{"formula": "γ-TiAl", "sg": "P4/mmm", "case": "neutral Al vacancy, 32-atom cell", "xc": "r²SCAN", "N(E) within ~0.4 eV of EF [states/eV per atom]": 0.834}
{"formula": "Pb2CuO2F2", "sg": "Fmmm", "xc": "SevenNet-l3i5 (machine-learned potential)", "volume per atom [Å³/atom]": 15.5}
{"formula": "Ca2AlSi", "case": "(010) film, about 11 Å thick (on the ordered crystal's own axes)", "xc": "HISS", "calculated electronic band gap [eV]": 0.00}
{"formula": "BaCa4Te2Se3", "sg": "Cm", "xc": "r²SCAN", "volume per atom [Å³/atom]": 30.8}
{"formula": "Ca3PtGa3Sn2", "sg": "P31m", "case": "substitutional In on the Sn site (In_{Sn}), 1 in 6", "xc": "HSE06", "substitutional energy [eV]": 0.60}
{"formula": "Rh2Pd7 (10-10)", "sg": "P-31m", "case": "8.2 Å film", "xc": "r²SCAN", "average nearest-neighbor distance [angstrom]": 2.634, "separation of the film's two opposite outermost atomic planes [angstrom]": 6.821, "minimum distance between any two atoms [angstrom]": 2.495}
{"formula": "HfO2", "sg": "Pca21", "case": "substitutional W on the Hf site (W_{Hf}), 1 in 8", "xc": "DD-r2SCANH", "calculated occupied-unoccupied gap [eV]": 3.654, "total spin magnetic moment of the cell [μB]": 2, "largest on-site spin moment [μB]": 1.150}
{"formula": "LaRh4Ge2", "sg": "P42/mnm", "case": "neutral vacant Rh site (Va_{Rh}), 28-atom cell, from the pure elements", "xc": "GGA-PBEsol", "ΔEf [eV]": 1.99}